compound, case, functional, remark, result
reaction Mo(N(CH3)2)4* → Mo(N(CH3)2)3* + N(CH3)2* on Mo(110) precovered with 11.4 O per nm², supercell area of 1.75 nm², rev-vdW-DF2, "the layer has a lower arrangement that the search missed; the saddle has no imaginary mode on a rigid slab; the layer rearranges into a higher form than its reference, and a lower one may exist; getting through the layer probably has a higher barrier", transition-state Mo–N bond length for the bond being broken 2.52 Å; net Bader charge of the adsorbate at the transition state 0.64 e; zero-point vibrational energy correction to the forward reaction barrier 0.13 eV
reaction Mo((CH3)3CN)2(N(CH3)2)* → Mo((CH3)3CN)(N(CH3)2)* + (CH3)3CN* on Mo/N-terminated β-Mo2N(001), -, rev-vdW-DF2, "the program warned about an electronic state; the barrier may be too low, as DFT didn't follow the whole path", "transition-state Mo–N bond length for the bond being broken 2.83 Å; abs(ν_imag) at the TS, rigid slab 44 cm-1; net Bader charge of the adsorbate at the transition state -1.17 e; zero-point vibrational energy correction to the forward reaction barrier -0.01 eV"